{"formula": "RbSrBi", "sg": "Pnma", "xc": "r2SCAN+rVV10", "κ_lat along the lowest-conductivity axis (T = 300 K, BTE, r²SCAN) [W m-1 K-1]": 0.69, "relative coherence contribution to the lattice thermal conductivity at 300 K (BTE, r2SCAN) [%]": 7, "average phonon broadening relative to mode frequency at 300 K from the BTE with the r2SCAN functional [%]": 1.7, "max/min LTC anisotropy at 300 K (DFT-r2SCAN + BTE)": 1.75, "MFP below which phonons contribute 50% of κ_lat at 300 K (r²SCAN, BTE) [nm]": 22.2, "isotropic average of the lattice thermal conductivity tensor at 300 K without isotopic disorder (phonon Boltzmann equation, r2SCAN meta-GGA) [W m-1 K-1]": 0.97}
{"formula": "LiScTe2", "sg": "P-3m1, trigonal", "xc": "r2SCAN+rVV10", "κ_lat along the lowest-conductivity axis (T = 300 K, BTE, r²SCAN) [W m-1 K-1]": 1.40, "relative coherence contribution to the lattice thermal conductivity at 300 K (BTE, r2SCAN) [%]": 4, "average phonon broadening relative to mode frequency at 300 K from the BTE with the r2SCAN functional [%]": 5.5, "max/min LTC anisotropy at 300 K (DFT-r2SCAN + BTE)": 2.41, "MFP below which phonons contribute 50% of κ_lat at 300 K (r²SCAN, BTE) [nm]": 18.3, "isotropic average of the lattice thermal conductivity tensor at 300 K without isotopic disorder (phonon Boltzmann equation, r2SCAN meta-GGA) [W m-1 K-1]": 2.76}
{"formula": "FeOCl-type zirconium nitride chloride", "xc": "r2SCAN+rVV10", "κ_lat along the lowest-conductivity axis (T = 300 K, BTE, r²SCAN) [W m-1 K-1]": 1.20, "average phonon broadening relative to mode frequency at 300 K from the BTE with the r2SCAN functional [%]": 1.7, "κL,max/κL,min (r2SCAN+vdW, 300 K)": 16.2, "MFP below which phonons contribute 50% of κ_lat at 300 K (r²SCAN, BTE) [nm]": 27.9, "isotropic average of the lattice thermal conductivity tensor at 300 K without isotopic disorder (phonon Boltzmann equation, r2SCAN meta-GGA) [W m-1 K-1]": 11.59, "lattice thermal conductivity along the most conductive direction at 300 K (dispersion-corrected r2SCAN) [W m-1 K-1]": 19.4}
{"formula": "Ba2P7Br", "sg": "P21/m, monoclinic", "xc": "r2SCAN+rVV10", "κ_lat along the lowest-conductivity axis (T = 300 K, BTE, r²SCAN) [W m-1 K-1]": 1.10, "wave-like tunneling fraction of the lattice thermal conductivity at 300 K from r2SCAN with van der Waals corrections [%]": 8, "average frequency-normalised phonon broadening at 300 K from r2SCAN including dispersion interactions [%]": 1.8, "max/min LTC anisotropy at 300 K (DFT-r2SCAN + BTE)": 1.19, "MFP below which phonons contribute 50% of κ_lat at 300 K (r²SCAN, BTE) [nm]": 17.8, "isotropic average of the lattice thermal conductivity tensor at 300 K without isotopic disorder (phonon Boltzmann equation, r2SCAN meta-GGA) [W m-1 K-1]": 1.18}